Calculated properties

IrSr2 in Fm-3m, cubic was studied in r2SCAN, where its shear modulus G equals 17.1 GPa, its Young modulus equals 45.0 GPa, its ν equals 0.32, its crystallographic density D_x equals 6.51 g/cm^3, its modulus of hydrostatic compression equals 41.2 GPa and its universal anisotropy index (5G_V/G_R + K_V/K_R − 6) equals 2.9.

AlIn3Sr3 in C2/m, monoclinic was studied in r2SCAN, where its shear modulus G equals 17.1 GPa, its Young modulus equals 44.0 GPa, its ν equals 0.29, its crystallographic density D_x equals 4.64 g/cm^3, its modulus of hydrostatic compression equals 34.1 GPa and its universal anisotropy index (5G_V/G_R + K_V/K_R − 6) equals 2.2.

Ge3NTi5 in P63/mcm, hexagonal was studied in r2SCAN, where its L* (CIELAB colour) equals 75, its redness (a*) equals 0.00, its b* value equals 1 and its CIELAB chroma equals 1.

Within r²SCAN+rVV10, BaF12Ir2 in P-1, triclinic is found to have a distance between the nearest iridium and fluorine atoms of 1.82 Å and a distance between the nearest barium and fluorine atoms of 2.73 Å.

IrLa4O7 in C2/m, monoclinic was studied in HSE06, where its magnitude of the largest Ir magnetic moment within atomic spheres equals 0.53 Bohr magnetons and its magnitude of the largest O magnetic moment within atomic spheres equals 0.22 Bohr magnetons.

Within r2SCAN, AlFe5Si4 in P4/mmm, tetragonal is found to have a Fe 3d partial density of states at the Fermi level per eV per Fe atom of 0.28, an Al 3p partial density of states at the Fermi level per eV per Al atom of 0.075 and a Si 3p partial density of states at the Fermi level per eV per Si atom of 0.046.

Within r²SCAN+rVV10, K3LuP2 in Ibam, orthorhombic is found to have an average Bader volume of K of 25.5 Å^3, an average Bader volume of Lu of 17.1 Å^3 and an average Bader volume of P of 50.8 Å^3.

Within r2SCAN, Co3NbTi2 in Imma, orthorhombic is found to have an average Bader volume of Ti of 9.9 Å^3, an average Bader volume of Nb of 14.8 Å^3 and an average Bader volume of Co of 16.0 Å^3.

Fe5Si6V5 in Amm2, orthorhombic was studied in r2SCAN, where its average Bader volume of V equals 10.8 Å^3, its average Bader volume of Fe equals 11.1 Å^3 and its average Bader volume of Si equals 14.0 Å^3.

Within r2SCAN, MnSi4Ti in P2, monoclinic is found to have a largest sphere-integrated spin magnetic moment of 2.30 Bohr magnetons.

Cu3PdBr8 in C2/m was studied in r²SCAN+rVV10, where its formation energy equals -0.41 eV atom⁻¹.

Ga3PtY3 in C2/m, monoclinic was studied in r2SCAN, where its avg. Bader charge (Y) equals 1.65 e, its avg. Bader charge (Pt) equals -1.84 e and its avg. Bader charge (Ga) equals -1.04 e.

Within r²SCAN+rVV10, La8P3Se4S in R-3m is found to have a distance between the nearest lanthanum and phosphorus atoms of 2.95 Å, a distance between the nearest lanthanum and sulfur atoms of 2.97 Å and a distance between the nearest lanthanum and selenium atoms of 3.07 Å.

F4KLa in Pnma, orthorhombic was studied in r2SCAN, where its formation energy equals -4.03 eV atom⁻¹.

Cl2Eu3O6Se2 in C2, monoclinic was studied in r2SCAN, where its E_above_hull equals 54 meV/atom, its atomisation energy per atom equals 4.60 eV atom⁻¹ and its crystallographic density D_x equals 5.43 g/cm^3.

Within HSE06, C5H10N10O2 in P-1 is found to have a calculated direct band gap of 4.60 eV and a calculated SOC-corrected band gap of 4.58 eV.

Within r2SCAN, Sc2RhPt9 in P4/mmm is found to have a density of states at the Fermi level of 0.88 per eV per atom.

Within r2SCAN, Ga2MgS4 in C2/c, monoclinic is found to have a 4s orbital population per Ga atom (occupied states) of 0.9, a centroid of the occupied Ga 4s PDOS (E_VBM = 0) of -7.59 eV, a 4p orbital population per Ga atom (occupied states) of 1.6, a 3p orbital population per S atom (occupied states) of 4.8 and a centroid of the occupied S 3p PDOS (E_VBM = 0) of -2.33 eV.

Al4Au3Ca2Cu in P-4m2, tetragonal was studied in r2SCAN, where its Drude plasma energy ħΩ_p equals 5.11 eV, its rms band velocity at the Fermi level equals 6.96 ×10⁵ m/s, its bulk resistivity × electron mean free path equals 13.6 ×10⁻¹⁶ Ω m², its plasma frequency along the direction where it is lowest equals 2.94 eV, its max. plasma freq. equals 5.91 eV and its electrical resistivity times electron mean free path (ρ·λ) for transport along the best axis equals 10.2 ×10⁻¹⁶ Ω m².

Within r2SCAN, MnFeAlSi in Pmmm is found to have an avg. Bader charge (Mn) of 0.01 e, an avg. Bader charge (Fe) of -0.48 e, an avg. Bader charge (Al) of 1.79 e and an avg. Bader charge (Si) of -1.33 e.

C16H14N4NiO6S4 in P-1, triclinic was studied in r²SCAN+rVV10, where its calculated direct band gap equals 1.18 eV.

Within r2SCAN, GaSn2V2 in Cmce, orthorhombic is found to have a net spin moment of 0.00 μB per atom.

Within r²SCAN+rVV10, Be2Cs2S3 in C2/c, monoclinic is found to have a 46 component of the elastic stiffness tensor in Voigt notation of 4.3 GPa.

As2InK3 in Ibam, orthorhombic was studied in r²SCAN+rVV10 shifted to the HSE06 gap, where its calculated absorption onset relative to the band gap equals 0.15 eV, its direct absorption edge (α = 10 μm⁻¹) equals 2.18 eV, its absorption coefficient at 589 nm from direct transitions equals 7.6 per μm and its ideal solar cell efficiency for a 0.5 μm thick absorber with direct absorption only equals 29.3 %.

Within r2SCAN, C2SU2 in C2/c, monoclinic is found to have a D(E_F) with spin-orbit interaction of 0.67 per eV per atom.

In5IrPd4 in P4/mmm, tetragonal was studied in r2SCAN, where its ε_2^inter(3 eV) equals 9.5 and its ε_2^inter(5 eV) equals 7.7.

Within r2SCAN, LaAu2Zn6 in P4/mmm is found to have a width of the hyperbolic region of 0.00 eV and a mean ε2 over 800–2500 nm (interband only, no Drude term) of 35.

Br2SiY2 in R-3m, rhombohedral was studied in r²SCAN+rVV10, where its electron effective mass in the ab plane equals 0.22 m₀.

Within r2SCAN, Cs2BaPu2O7 in I4/mmm is found to have a mean atomic volume of 18.8 Å³ per atom.

FeIrO5 in P-1, triclinic was studied in r²SCAN+U, where its distance between the nearest iridium and oxygen atoms equals 1.81 Å and its distance between the nearest iron and oxygen atoms equals 1.92 Å.

B2K2La2O7 in P21/c, monoclinic was studied in r2SCAN, where its shear modulus G equals 37.0 GPa, its Young modulus equals 96.3 GPa, its ν equals 0.30, its crystallographic density D_x equals 4.41 g/cm^3, its modulus of hydrostatic compression equals 80.4 GPa and its universal anisotropy index (5G_V/G_R + K_V/K_R − 6) equals 0.05.

CsCuPuCl6 in C2 was studied in r²SCAN+U+rVV10, where its magnetic moment on the copper atom equals -0.05 Bohr magnetons and its magnetic moment on the plutonium atom equals 3.87 Bohr magnetons.